When PH3 adsorbate on the (101) surface of α-cristobalite SiO2 with a single silanol coverage of 4.9 per nm² (coverage 0.61 × 10¹⁴ cm⁻², molecular state) is calculated with RPA@PBEsol//r2SCAN+rVV10 (remark: not checked against measurements), the binding energy to the surface (negative if bound) is -0.26 eV.